Computed values

According to r2SCAN, Cu4I3Br (space group Cm) has a V/N of 30.8 Å3/atom.
At the r2SCAN level, VCuRb2O4 (space group C2/c) shows a V/N of 20.3 Å3/atom.
At the r2SCAN+rVV10 level, SnIr2O6 (space group Pmn21) shows a V/N of 11.0 Å3/atom.
According to r2SCAN+rVV10, Sn3MgAs2Br2 (space group P-3m1) has a V/N of 26.1 Å3/atom.
According to r2SCAN, TiGa2O2 (space group Pmma) has a V/N of 14.4 Å3/atom.
At the r2SCAN+U level, ZnNi3O4 (space group R3m) shows a V/N of 9.8 Å3/atom.
At the r2SCAN level, NiAl3SiN5 (space group P2221) shows a V/N of 10.2 Å3/atom.
At the r2SCAN level, IrCoTi4 (space group P3m1) shows a V/N of 15.0 Å3/atom.